DFT results

Mo1 S16 Sn3 W4 (P-6m2)
functional: DFT (LDA)
remark: doubtful: it includes the strain energy of another functional's geometry
energy of mixing ΔE_mix (reference states: WMoS₄ and WSnS₄, both in space group P-6m2): 61.05 meV atom⁻¹

Mo3 S16 Sn1 W4 (P-6m2)
functional: DFT (PBE)
remark: doubtful: it includes the strain energy of another functional's geometry
energy of mixing ΔE_mix (reference states: WMoS₄ and WSnS₄, both in space group P-6m2): 92.83 meV atom⁻¹